Computed values

SnGe3C6 (R3m) by LDA -> density of states within about 0.2 eV of the Fermi energy 0.162 states/eV per atom
Ti5C4N (Immm) by PBEsol -> density of states within about 0.2 eV of the Fermi energy 0.205 states/eV per atom
γ-titanium aluminide by SCAN+rVV10 -> density of states within about 0.2 eV of the Fermi energy 0.760 states/eV per atom, average vF 4.166 10⁵ m/s
VMo3 (Cmcm) by vdW-DF2 -> density of states within about 0.2 eV of the Fermi energy 0.606 states/eV per atom